DFT results

With r2SCAN, we obtain for orthorhombic SrCaSn₂O₆(110) [Pmn2₁] (terminated by Sr (out of SrO), with O, O (out of SrO) and O beneath) a Δz of surface Sr (positive away from the slab center) of 0.00 Å.

Calculations on the (010) surface of Cs5FeO4 [P21/c] (ending in Cs over Cs and Cs) with r²SCAN+U+rVV10 (remark: The ionisation energy lies outside the usual range, so it may be wrong) yield a Δz of surface Cs (positive away from the slab center) of -0.01 Å.